Within r2SCAN meta-GGA, Hg3Cu7 intermetallic (space group C2/m, no. 12) is found to have a shortest Hg–neighbor distance in the first coordination shell of 2.611 Å and a longest Hg bond length in the first coordination shell of 2.958 Å.